crystal & case & functional & remark & result \\
\hline
a 3-atom Au cluster on bare β-Si3N4(0001) & lowest form found, unreacted with the surface & GGA-PBEsol & the same calculation in r2SCAN+rVV10 missed its lab check; the surface is metastable, as it has a lower form; the flat form isn't level & binding energy per atom against isolated adatoms (positive if bound) 0.50 eV; energy to detach one atom as an isolated adatom 0.66 eV \\
gas-phase ligand-exchange pathway from Co(tmeda)Cl₂ + AlH(CH₃)₂ to CoH(tmeda)Cl + Al(CH₃)₂Cl & tmeda: tetramethylethylenediamine & PBE0-D3(BJ)//ωB97X-D3(BJ) & not checked against measurements & reaction enthalpy at 298 K 10.1 kJ/mol \\
non-crystalline Ga-Zn oxide of metal composition Ga:Zn = 1:5 & O atom (bonded to 4 Zn; 3.78 Å from the defect) (the higher in shift of 2 such) at interstitial H (charge -1; as a hydroxyl; nearest metals Zn at 2.3 Å, Zn at 2.4 Å, Zn at 2.6 Å, Ga at 2.6 Å and Zn at 2.6 Å) & r²SCAN & not checked against measurements; a learned potential made the glass; metals trap two of the electrons, and in HSE06 such forms are almost never as stable as charge +1; includes a lasting rearrangement of the glass; without the cell's charged background, about 0.2 eV higher per unit of positive charge; with the core hole its sign may differ & initial-state O 1s binding-energy shift (relative to its element's mean in the defect-free film) -0.06 eV; initial-state O 1s binding-energy shift (relative to the same atom without the defect) -0.18 eV \\
the product complex of the gas-phase abstraction MoH2(EtCp)2 + OH → MoH(EtCp)2 + H2O & doublet & ωB97M-V//ωB97X-D3(BJ) & not checked against measurements & enthalpy at 298 K relative to the separated reactants -239.6 kJ/mol \\